Within harmonic transition-state theory on optB88-vdW//rev-vdW-DF2, splitting of Ir(CO)2* into co-products Ir(CO)* and CO* on the (111) face of iridium (remark: the same calculation in rev-vdW-DF2 missed its lab check on barriers) is found to have a lg(k_fwd/s⁻¹) at 200 °C of 9.2, a lg(k_fwd/s⁻¹) at 300 °C of 9.7, a lg(k_fwd/s⁻¹) at 400 °C of 10.1 and a log₁₀(k_−1/s⁻¹), reverse step, per site with θ = 1 for each reacting adsorbate, T = 300 °C of 9.5.
the reaction MoO2Cl2* → MoO2Cl* + Cl* on Mo(110) precovered with 10.7 NH per nm² (1.12 nm² cell) was studied in harmonic transition-state theory on rev-vdW-DF2 (remark: this method missed its lab check on clean surfaces' barriers; the layer rearranges into a higher form than its reference, and a lower one may exist; only an estimate, as no saddle converged; may be too fast, as any rise to the separated fragments isn't counted), where its lg(k_fwd/s⁻¹) at 200 °C equals 4.2, its lg(k_fwd/s⁻¹) at 300 °C equals 5.8, its lg(k_fwd/s⁻¹) at 400 °C equals 6.9 and its log10 of the reactive uptake coefficient at 300 °C, excluding site blocking by the layer equals 0.0.